Computed values

Phosphorus incorporated on the oxygen sublattice (P_O) in monoclinic hafnium oxide (on the O site with 3 Hf neighbours at a mean 2.08 Å, net spin 1 μB at charge +2 and 0 μB at charge +1, in a metastable form at charge +1) was studied in HISS (remark: it has rearranged away from the named sites; one charge is never the lowest (negative U); the host also self-traps holes; such values missed their lab check), where its Eem for hole capture at q = +1 (vertical, if radiative) equals 2.17 eV and its vertical optical transition energy for hole ionization at q = +2 equals 4.26 eV.